Computed values

1. K8Bi2Te (Immm): DFT-HSE06 net spin moment 0.00 Bohr magnetons per atom
2. TiTaSi (Fmmm): DFT-r2SCAN net spin moment 0.00 Bohr magnetons per atom
3. Hf4SiC2 (Cmcm): DFT-r2SCAN net spin moment 0.00 Bohr magnetons per atom
4. zinc blende CoO: r2SCAN+U+rVV10 net spin moment 0.00 Bohr magnetons per atom
5. LaCF (C2/m): DFT-r2SCAN net spin moment 0.00 Bohr magnetons per atom
6. Ag10Si4O13 (P-1): DFT-r2SCAN net spin moment 0.00 Bohr magnetons per atom
7. Sc6C3Se2 (C2/m): DFT (LDA) net spin moment 0.00 Bohr magnetons per atom
8. AcB6 (Pm-3m): DFT-r2SCAN net spin moment 0.00 Bohr magnetons per atom
9. Ti4WC5 (C2/m): DFT-r2SCAN net spin moment 0.00 Bohr magnetons per atom
10. GdFeO3-type LaTiO3: DFT-r2SCAN net spin moment 0.00 Bohr magnetons per atom; vs measured: LaTiO3 (phase not stated): saturation moment per atom 0.0014 μB (4.2 K, weak ferromagnet)
11. YNiAl2 (Cmcm): DFT-r2SCAN net spin moment 0.00 Bohr magnetons per atom
12. Bi2Se (P-3m1): r2SCAN+rVV10 net spin moment 0.00 Bohr magnetons per atom
13. La2Rh3Bi2 (I2_13): r2SCAN+rVV10 net spin moment 0.00 Bohr magnetons per atom
14. TiTa2Mo (Immm): DFT-r2SCAN net spin moment 0.00 Bohr magnetons per atom
15. In4SnS4 (Pa-3): DFT-r2SCAN net spin moment 0.00 Bohr magnetons per atom
16. Li3Ba2AgBi4 (P-4m2): r2SCAN+rVV10 net spin moment 0.00 Bohr magnetons per atom
17. SrSb2O(BO3)2 (P6_3/m): r2SCAN+rVV10 net spin moment 0.00 Bohr magnetons per atom
18. rock salt ZrN: DFT-PBEsol net spin moment 0.00 Bohr magnetons per atom
19. Zr2Be2Zn (Cmmm): DFT-r2SCAN net spin moment 0.00 Bohr magnetons per atom
20. Sr2Cu2ZrS5 (C2/m): r2SCAN+rVV10 net spin moment 0.00 Bohr magnetons per atom
21. HgBi2 (P-3m1): DFT-r2SCAN net spin moment 0.00 Bohr magnetons per atom
22. Sr5Ta4O15 (P-3c1): DFT-HSE06 net spin moment 0.00 Bohr magnetons per atom
23. MnPt (P4/mmm): revTPSS net spin moment 0.00 Bohr magnetons per atom
24. SrCdBiH (P4/nmm): r2SCAN+rVV10 net spin moment 0.00 Bohr magnetons per atom
25. C36 MgNi2 (P63/mmc): DFT-r2SCAN (remark: the magnetic order is undecided) net spin moment 0.18 Bohr magnetons per atom
26. PdBi (P2_1/c): DFT-r2SCAN net spin moment 0.00 Bohr magnetons per atom
27. ScHfN2 (I4_1/amd): DFT-r2SCAN net spin moment 0.00 Bohr magnetons per atom
28. Sr4Se3S (R-3m): DFT-r2SCAN net spin moment 0.00 Bohr magnetons per atom
29. Sc5W2C7 (Cmmm): DFT-r2SCAN net spin moment 0.00 Bohr magnetons per atom
30. β-PbTeO3: r2SCANh net spin moment 0.00 Bohr magnetons per atom
31. Ra5Nb2O10 (Cmc2_1): r2SCANh net spin moment 0.00 Bohr magnetons per atom
32. Cd5Se4S (I-4): DFT-r2SCAN net spin moment 0.00 Bohr magnetons per atom